Simulation summary

## RhAu3Zn6 in P21/m
DFT (r2SCAN) results
minimum rhodium–zinc bond distance d$_{min}$: 2.57 angstrom
minimum gold–zinc bond distance d$_{min}$: 2.61 angstrom
Zn–Zn nearest-neighbor distance: 2.62 angstrom

## C$_{15}$H$_{13}$N$_{3}$O$_{2}$ in P$\bar{1}$, #2
r²SCAN+rVV10 results
atomic volume: 9.2 A^3/atom

## NbCoNiRh in Pmmm, #47
DFT (r2SCAN) results
elastic constant C$_{11}$: 337 GPa
elastic constant C$_{12}$: 174 GPa
elastic constant C$_{13}$: 192 GPa
elastic constant C$_{22}$: 349 GPa
elastic constant C$_{23}$: 160 GPa
elastic constant C$_{33}$: 387 GPa

## Ru2GaSn in Fm-3m, 99Ru Mössbauer spectrum
DFT (r2SCAN) results
ruthenium isomer shift referenced to metallic ruthenium: -0.70 mm/s
Ru quadrupole interaction eQV_zz: 0.00 mm/s

## Ag$_{2}$BiCuF$_{8}$ in P$\bar{1}$, #2
DFT (r2SCAN) results
m(Ag): -0.30 Bohr magnetons
m(Cu): 0.71 Bohr magnetons

## VNCl$_{4}$ in P$\bar{1}$, #2
r²SCAN+U+rVV10 results
elastic constant C$_{24}$: -0.5 GPa
elastic constant C$_{25}$: -2.4 GPa
elastic constant C$_{26}$: 7.1 GPa
elastic constant C$_{34}$: 1.0 GPa
elastic constant C$_{35}$: -1.2 GPa
elastic constant C$_{36}$: -0.6 GPa

## BaPtZn3 in Imma
DFT (r2SCAN) results
elastic constant C$_{44}$: 11.4 GPa
elastic constant C$_{55}$: 69.2 GPa
elastic constant C$_{66}$: 16.3 GPa

## monoclinic Cs2CeBi2Se6 in C2/m, #12
r²SCAN+rVV10 results
enthalpy of formation: -1.18 eV/atom